First-principles data

[TASK on r2SCAN geometries] InAs (F-43m) with Si replacing 3.7% of the As atoms (6.6×10²⁰ cm⁻³), periodic doping, neutral charge state, lattice vectors held at pristine r2SCAN+rVV10 values, SOC off (remark: not checked against measurements): folding-corrected band slope dE/dk at the Fermi surface relative to the undoped band's = 1, unfolded-band spectral weight at kF = 89 %, Si contribution to the band at the Fermi level = 6.0 %, host band weight on the substitution site before doping (at the Fermi surface) = 2.8 %
[r²SCAN] Ge (Fd-3m) with As on 1.56% of the Ge sites (6.8×10²⁰ cm⁻³), periodic array of neutral dopants, at the undoped r2SCAN lattice, no spin-orbit coupling, conduction band edge taken at L (remark: not checked against measurements): folding-corrected band slope dE/dk at the Fermi surface relative to the undoped band's = 0.96, unfolded-band spectral weight at kF = 87 %, As contribution to the band at the Fermi level = 6.3 %, host band weight on the substitution site before doping (at the Fermi surface) = 1.6 %
[HSE06 on r2SCAN geometries] SiGe (F-43m) with Sb replacing 3.12% of the Si atoms (7.3×10²⁰ cm⁻³), ordered alloy supercell, periodic charge-neutral doping, pristine r2SCAN lattice constants, SOC not included (remark: not checked against measurements): folding-corrected band slope dE/dk at the Fermi surface relative to the undoped band's = 0.99, unfolded-band spectral weight at kF = 91 %, Sb contribution to the band at the Fermi level = 5.7 %, host band weight on the substitution site before doping (at the Fermi surface) = 1.5 %
[TASK on r2SCAN geometries] GaN (space group P6_3mc) doped with 6.1×10²⁰ cm⁻³ of Be replacing 1.39% of the Ga atoms, periodic charge-neutral doping, pristine r2SCAN lattice constants, SOC not included (remark: not checked against measurements): folding-corrected band slope dE/dk at the Fermi surface relative to the undoped band's = 0.98, unfolded-band spectral weight at kF = 81 %, Be contribution to the band at the Fermi level = 0.4 %, host band weight on the substitution site before doping (at the Fermi surface) = 0.3 %
[HSE06 on r2SCAN geometries] SiGe (F-43m) with Bi on 3.12% of the Ge sites (7.3×10²⁰ cm⁻³), ordered alloy, periodic array of neutral dopants, at the undoped r2SCAN lattice, no spin-orbit coupling (remark: not checked against measurements): folding-corrected band slope dE/dk at the Fermi surface relative to the undoped band's = 1.04, unfolded-band spectral weight at kF = 71 %, Bi contribution to the band at the Fermi level = 7.8 %, host band weight on the substitution site before doping (at the Fermi surface) = 1.7 %
[LAK on r2SCAN geometries] 3C-SiC (F-43m) with P on 1.56% of the C sites (7.6×10²⁰ cm⁻³), periodic array of neutral dopants, at the undoped r2SCAN lattice, no spin-orbit coupling (remark: not checked against measurements): folding-corrected band slope dE/dk at the Fermi surface relative to the undoped band's = 1, unfolded-band spectral weight at kF = 93 %, P contribution to the band at the Fermi level = 2.0 %, host band weight on the substitution site before doping (at the Fermi surface) = 0.4 %
[TASK on r2SCAN geometries] Sn-doped 3C-SiC (F-43m) with 3.12% of the C sites substituted (1.5×10²¹ cm⁻³), periodic charge-neutral doping, pristine r2SCAN lattice constants, SOC not included (remark: not checked against measurements): conduction-band velocity normalised to the undoped value, after correction for supercell folding, at the energy to which one electron per dopant would fill the band = 1, unfolded conduction-band spectral weight at the Fermi level expected for one electron per dopant = 81 %, Sn character of the conduction band at the Fermi level corresponding to one electron per dopant = 4.7 %, projection of the pristine host conduction band onto the atom the dopant replaces, at the Fermi energy assuming one electron per dopant = 0.9 %
[r²SCAN] 1.5×10²¹ cm⁻³ Al-doped Si3Ge (P-4m2 host, Ge-site dopant fraction 12.5%), ordered alloy supercell, periodic charge-neutral doping, pristine r2SCAN lattice constants, SOC not included (remark: not checked against measurements): folding-corrected band slope dE/dk at the Fermi surface relative to the undoped band's = 0.97, unfolded-band spectral weight at kF = 82 %, Al contribution to the band at the Fermi level = 5.8 %, host band weight on the substitution site before doping (at the Fermi surface) = 4.2 %
[TASK on r2SCAN geometries] 3C-SiC (F-43m) with B on 3.7% of the Si sites (1.8×10²¹ cm⁻³), periodic array of neutral dopants, at the undoped r2SCAN lattice, no spin-orbit coupling (remark: not checked against measurements): folding-corrected band slope dE/dk at the Fermi surface relative to the undoped band's = 1, unfolded-band spectral weight at kF = 95 %, B contribution to the band at the Fermi level = 1.9 %, host band weight on the substitution site before doping (at the Fermi surface) = 1.0 %
[TASK on r2SCAN geometries] Si3Ge (space group P-4m2) with substitutional P occupying 6.25% of the Ge sublattice (7.5×10²⁰ atoms/cm³), ordered alloy supercell, periodic charge-neutral doping, pristine r2SCAN lattice constants, SOC not included (remark: not checked against measurements): folding-corrected band slope dE/dk at the Fermi surface relative to the undoped band's = 0.98, unfolded-band spectral weight at kF = 96 %, P contribution to the band at the Fermi level = 3.8 %, host band weight on the substitution site before doping (at the Fermi surface) = 1.6 %
[TASK on r2SCAN geometries] In2O3 (Ia-3) with Al on 3.12% of the In sites (9.5×10²⁰ cm⁻³), periodic array of neutral dopants, site beside 6 O, at the undoped r2SCAN lattice, site symmetry -3, no spin-orbit coupling (remark: not checked against measurements; another form is close in energy, and other methods may prefer it): conduction-band velocity normalised to the undoped value, after correction for supercell folding, at the energy to which one electron per dopant would fill the band = 0.98, unfolded conduction-band spectral weight at the Fermi level expected for one electron per dopant = 99 %, Al character of the conduction band at the Fermi level corresponding to one electron per dopant = 0.4 %, projection of the pristine host conduction band onto the atom the dopant replaces, at the Fermi energy assuming one electron per dopant = 1.7 %
[TASK on r2SCAN geometries] ZnO (space group P6_3mc) doped with 5.9×10²⁰ cm⁻³ of Zr replacing 1.39% of the Zn atoms, periodic charge-neutral doping, pristine r2SCAN lattice constants, SOC not included (remark: not checked against measurements): folding-corrected band slope dE/dk at the Fermi surface relative to the undoped band's = 0.99, unfolded-band spectral weight at kF = 98 %, Zr contribution to the band at the Fermi level = 0.5 %, host band weight on the substitution site before doping (at the Fermi surface) = 0.6 %
[TASK on r2SCAN geometries] GaAs (F-43m) with C replacing 3.12% of the As atoms (6.9×10²⁰ cm⁻³), periodic charge-neutral doping, pristine r2SCAN lattice constants, SOC not included (remark: not checked against measurements): folding-corrected band slope dE/dk at the Fermi surface relative to the undoped band's = 0.98, unfolded-band spectral weight at kF = 96 %, C contribution to the band at the Fermi level = 1.4 %, host band weight on the substitution site before doping (at the Fermi surface) = 2.3 %
[LAK on r2SCAN geometries] InGaZnO4 (R3m) containing 3.1×10²¹ cm⁻³ of Ta_Ga defects (25% of Ga sites), Ga and Zn on separate crystal planes, periodically arranged neutral dopants, cell fixed to the undoped r2SCAN one, spin-orbit interaction omitted (remark: not checked against measurements; dopant states pin the Fermi level, so the carrier count is an estimate): conduction-band velocity normalised to the undoped value, after correction for supercell folding, at the energy to which one electron per dopant would fill the band = 0.96, unfolded conduction-band spectral weight at the Fermi level expected for one electron per dopant = 85 %, Ta character of the conduction band at the Fermi level corresponding to one electron per dopant = 7.8 %, projection of the pristine host conduction band onto the atom the dopant replaces, at the Fermi energy assuming one electron per dopant = 4.5 %
[HSE06 on r2SCAN geometries] InGaZnO4 (R3m) with Si on 11.1% of the In sites (1.4×10²¹ cm⁻³), crystal with Ga and Zn in separate layers, periodic array of neutral dopants, at the undoped r2SCAN lattice, no spin-orbit coupling (remark: not checked against measurements): folding-corrected band slope dE/dk at the Fermi surface relative to the undoped band's = 1.01, unfolded-band spectral weight at kF = 95 %, Si contribution to the band at the Fermi level = 1.1 %, host band weight on the substitution site before doping (at the Fermi surface) = 2.9 %
[LAK on r2SCAN geometries] Ta-doped SnO2 (P42/mnm, 2.08% of Sn sites substituted, 5.7×10²⁰ cm⁻³), periodic charge-neutral doping, pristine r2SCAN lattice constants, SOC not included (remark: not checked against measurements): folding-corrected band slope dE/dk at the Fermi surface relative to the undoped band's = 0.98, unfolded-band spectral weight at kF = 98 %, Ta contribution to the band at the Fermi level = 0.3 %, host band weight on the substitution site before doping (at the Fermi surface) = 1.2 %